Simulation summary

HSE predicts that the O interstitial at the a-SiO$_2$/a-InGaZnO$_4$ interface, structural model 2 (in InGaZnO$_4$ (amorphous), d = 4.0 Å from interface 2, bonded neighbours 2 In + 1 Zn and 2 In + 1 Zn in charge states +2 and -2, respectively) (remark: one site in one model; a metastable level; the glass itself may hold the carrier; the defect moves or rebonds away from this site; not converged with the cell's size; its depth differs with its charge; this method missed its lab check) has an ε(0/-1) − E$_{VBM}$, a-InGaZnO$_4$ of 2.26 eV, a thermodynamic transition level (0/-1), energy below the conduction band minimum of amorphous InGaZnO$_4$ of 0.36 eV, an ε(0/-1) − E$_{VBM}$, a-SiO$_2$ of 3.00 eV and a thermodynamic transition level (0/-1), energy below the conduction band minimum of amorphous SiO$_2$ of 4.47 eV. r²SCAN predicts that near-interface C_O in an a-Al$_2$O$_3$/a-InGaZnO$_4$ stack (1.2 Å from interface 1 on the amorphous InGaZnO$_4$ side) (remark: one site in one model; one charge is only metastable; a nearby site is lower; a lower state of another sort isn't counted; includes a wider rearrangement of the stack; an unsure charge correction; its depth differs with its charge; the same calculation in HSE06 missed its lab check) has an ε(+6/+5) − E$_{VBM}$, a-InGaZnO$_4$ of 3.38 eV. HISS predicts that near-interface Ga_Hf in an a-HfO$_2$/a-InGaZnO$_4$ stack (interface 2, depth 0.6 Å into a-HfO$_2$, 8 oxygen neighbors) (remark: one site in one model; a metastable level in HSE06; the same calculation in HSE06 missed its lab check) has an ε(0/-1) − E$_{VBM}$, a-InGaZnO$_4$ of 1.81 eV.